Simulation summary

- free-standing Hf0.5Zr0.5O2 slab (parent phase: polar orthorhombic Pca21, orientation: (001), cation layers: 6), polarization along c, Hf and Zr on alternating planes, (1×2) surface cell of 53 Å² with 3 OH⁻ bound to the positive side and 3 H⁺ to the negative side: r2SCAN on r2SCAN+rVV10 geometries (remark: not checked against measurements; includes the effect of the field from its faces' net charge; rough, as the bare film leaves this phase) energy change from the bare film (per pair of charges put on the faces, taking up H2O, negative if favorable) -1.730 eV
- (111)-cut slab of r-phase (R3) HfO2 with 5 cationic layers and vacuum on both sides, indices referred to a 5.1 × 5.1 × 5.1 Å cell, 1 F⁻ adsorbed on the positive surface and as many F substituting for O on the negative surface per 44 Å² cell: r2SCAN+rVV10 (remark: not checked against measurements; it may have no barrier to the lower form; rough, as the bare film leaves this phase; only metastable) energy change from the bare film (per pair of charges put on the faces, taking up HF and giving off H2O, negative if favorable) -2.527 eV
- free-standing ZrO2 slab (parent phase: polar orthorhombic Pca21, orientation: (011), cation layers: 8), polar axis: c, biaxial strain: -3%, adsorbates per 36 Å² cell: 1 OH⁻ (positive face) + 1 H⁺ (negative face): LDA on r2SCAN+rVV10 geometries (remark: not checked against measurements; it may have no barrier to the lower form; rough, as the bare film leaves this phase; only metastable) energy change from the bare film (per pair of charges put on the faces, taking up H2O, negative if favorable) -0.612 eV